- silicon, Au<sub>Si</sub>–Cr<sub>i</sub> pair, charge +1, spin 1, about C3v symmetry, nucleus: Si with 3 Si at 2.33 Å and 1 Au at 2.36 Å, 4.95 Å from the atom with the most spin: PBEsol on HSE06 geometries (remark: may be spin-contaminated; the isotropic part lacks core polarization) Fermi-contact hyperfine coupling a for silicon-29 6.57 MHz, ²⁹Si dipolar hyperfine coupling T (A∥ = a<sub>iso</sub> + 2T) 5.27 MHz
- 4H-SiC (P63mc), C on Si's site next to P on Si's site, 4H polytype, charge 0, spin 1/2, on the quasi-cubic site of Si and the quasi-cubic site of Si, about C1 symmetry, nucleus: Si with 4 C at 1.88 to 1.90 Å, 2.68 Å from the atom with the most spin: HSE06 (remark: this charge is never the stable one; the isotropic part lacks core polarization) Fermi-contact hyperfine coupling a for silicon-29 -41.7 MHz, ²⁹Si dipolar hyperfine coupling T (A∥ = a<sub>iso</sub> + 2T) -2.67 MHz